{"formula": "the reaction CH2CH2OH* → CHCH2OH* + H* on Co(0001)", "xc": "rev-vdW-DF2", "remark": "not checked against measurements", "reaction energy relative to isolated adsorbed species, without coadsorbate interactions [eV]": -0.20}
{"formula": "amorphous Ga2O3", "case": "Ga atom (bonded to 4 O; 1.57 Å from the defect) at an O vacancy holding one H (charge -1; as H on metal; the missing O was bonded to 3 Ga; nearest metals Ga at 1.3 Å, Ga at 1.6 Å, Ga at 2.6 Å, Ga at 3.5 Å and Ga at 3.5 Å)", "xc": "LAK on r2SCAN geometries", "remark": "such values missed their lab check; a learned potential made the glass; metals trap two of the electrons, and in HSE06 such forms are almost never as stable as charge +1", "⁷¹Ga quadrupole coupling C_Q (eQV_zz/h) [MHz]": 23.0}